Calculated properties

crystal & case & theory & remark & result \\
\hline
a free-standing (001) film of 6 cation layers cut from brookite (Pbca) TiO2 & indexed on a 9.2 × 5.4 × 5.1 Å cell, with 1 × (3 O replaced by 2 N) on each face per 50 Å² cell & r2SCAN+rVV10 & not checked against measurements & d_1,2 (cation layers numbered from the surface, mean of both surfaces) 2.335 Å; d_2,3 (cation layers numbered from the surface, mean of both surfaces) 2.615 Å; d_3,4 (cation layers numbered from the surface, mean of both surfaces) 2.563 Å \\
slab model of the antipolar orthorhombic Pbca Hf0.5Zr0.5O2 (201) surface (free-standing, 8 cation layers) & indexed with a = 10.0 Å, b = 5.2 Å, c = 5.1 Å, alternating Hf/Zr layers, coverage of 6 H2O per 75 Å² surface cell on each side & r2SCAN+rVV10 & not checked against measurements; some molecules are loosely bound and turn easily; sensitive to the arrangement of H & separation of cation layers 1 and 2 (layer 1 at the face with the higher vacuum level) 1.680 Å; separation of cation layers 2 and 3 (layer 1 at the face with the higher vacuum level) 1.823 Å; separation of cation layers 3 and 4 (layer 1 at the face with the higher vacuum level) 1.776 Å; separation of cation layers 4 and 5 (layer 1 at the face with the higher vacuum level) 1.786 Å; separation of cation layers 5 and 6 (layer 1 at the face with the higher vacuum level) 1.774 Å; separation of cation layers 6 and 7 (layer 1 at the face with the higher vacuum level) 1.819 Å \\